Stillinger-Weber (force field) run on trigonal ordered HgS0.5Se0.25Te0.25 [#156], P3m1 chemical order, 10% hetero-pairs finished: total energy minus that of the P3m1 configuration in which 40% of pairs are unlike = 0.039 meV per atom